First-principles data

Task: estimate the optB88-vdW//rev-vdW-DF2 result for Ru(OH)(a) → Ru(a) + OH(a) on the (10$\bar{1}$5) face of ruthenium (remark: the same calculation in rev-vdW-DF2 missed its lab check).
Answer: E$_{a}$ from the adsorbed reactant 0.50 eV

Task: estimate the optB88-vdW//rev-vdW-DF2 result for dissociation of adsorbed Mo(cyclo[CCHCHCHCH]) into Mo* and cyclo[CCHCHCHCH]* on Mo(110) (remark: the same calculation in rev-vdW-DF2 missed its lab check; the saddle has no imaginary mode on a rigid slab).
Answer: E$_{a}$ from the adsorbed reactant 0.14 eV

Q: What does optB88-vdW//rev-vdW-DF2 give for the reaction AlCl2* → AlCl* + Cl* on Rh(211) (remark: the same calculation in rev-vdW-DF2 missed its lab check)?
A: The E$_{a}$ from the adsorbed reactant is 0.01 eV.